Simulation summary

formula  space group  functional  remark  result  measured
As1 Be2 P3 Si2  C2  HSE  -  calculated direct band gap 1.79 eV; calculated E<sub>gap</sub> with SO coupling 1.64 eV  -
N2 Nd1 Pr1  R-3m  HSE  4f levels left out  calculated direct band gap 0.67 eV  -
spinel ZnFe2O4  Fd-3m  HSE  -  calculated direct band gap 2.86 eV  smallest direct gap 2.33 eV (spinel, ceramic, optical, partially inverted spinel, diffuse reflectance)
La2 O2 S3 Sn1  Pnma  HSE  -  calculated direct band gap 2.84 eV; calculated E<sub>gap</sub> with SO coupling 2.79 eV; calculated minimum direct band gap with spin-orbit coupling 2.79 eV  -
PmP3O9  Cc  HSE  4f levels left out  calculated direct band gap 7.57 eV  -
GaV2O5  C2/c  HSE  -  calculated direct band gap 2.09 eV  -
TlAgBaF6  P312  HSE  -  calculated direct band gap 3.33 eV; calculated E<sub>gap</sub> with SO coupling 3.21 eV; calculated minimum direct band gap with spin-orbit coupling 3.25 eV  -
Bi2 O8 Pu1 Tl1  C2/m  HSE  -  calculated direct band gap 1.34 eV  -
Co1 Cs1 Rh1 Se3  P2<sub>1</sub>/m  HSE  -  calculated direct band gap 1.96 eV  -
LiBr·H<sub>2</sub>O  Cmcm  GW (G₀W₀@r2SCAN)  -  calculated direct band gap 7.50 eV; Z<sub>VBM</sub> 0.82; quasiparticle weight at the conduction band minimum 0.86; calculated E<sub>gap</sub> with SO coupling 7.46 eV; calculated minimum direct band gap with spin-orbit coupling 7.46 eV  -
La2CoTiO6  P21/c  r2SCAN+U  -  calculated direct band gap 3.03 eV  -
Cu2CoSiS4  Pmn21  HSE  -  calculated direct band gap 2.32 eV  -
C12H16MoO7P  P-1  r2SCAN+rVV10  -  calculated direct band gap 2.45 eV  -
CuAsO4  C2/c  HSE  -  calculated direct band gap 2.69 eV; calculated E<sub>gap</sub> with SO coupling 2.69 eV  -
Al2 Cl8 In1 K1  R-3  HSE  -  calculated direct band gap 5.20 eV; calculated E<sub>gap</sub> with SO coupling 5.13 eV  -
NdMgNi4H7  F-43m  HSE  4f levels left out  calculated direct band gap 0.72 eV  -